Calculated properties

Formula & System & Theory & Remark & Formation energy for a defect charge of +1 [eV] \\
\hline
Ga_Si near the interface of the SiO$_{2}$-capped polar faces of Al$_{0.25}$Ga$_{0.75}$N & 2.3 Å into the amorphous SiO2 from interface 1, the metal face, (0001), of Al0.25Ga0.75N against SiO2, at a site bonded to 4 O, Fermi level at the VBM of Al0.25Ga0.75N, against α-Ga and Si & HSE06 hybrid DFT & one site in one model; not converged with the cell's size; a hybrid's energy for a metal is a doubtful reference; not checked against measurements & 4.92 \\